Computed values

Formula	Method	Remark	Result
P4/mmm NbRu(101) on Pm-3m RbCaF3(110), fit 4	r2SCAN+rVV10	this method failed a lab check: work of separation	work of separation per unit area 1.19 J/m2
In0.6875Ga0.3125As/In0.375Al0.375Ga0.25As (substrate: In0.5Al0.5As(001))	HSE06 + SOC	-	E_c(second layer) - E_c(first layer) 0.498 eV; E_v(first layer) - E_v(second layer) 0.215 eV; theoretical band gap E_g of the first layer 0.479 eV; theoretical band gap E_g of the second layer 1.19 eV
AlAs(110) deposited on hexagonal MoS2(0001)	r2SCAN+rVV10 with HSE06 band edges	-	E_v(film) - E_v(substrate) -0.0458 eV; E_c(film) - E_c(substrate) 0.488 eV
Ba0.5Pb0.5SnO3/BaSn0.25Ti0.75O3 (substrate: PbSnO3(001))	a dielectric-dependent hybrid + SOC	this method failed a lab check: barrier for electrons	E_c(second layer) - E_c(first layer) 0.284 eV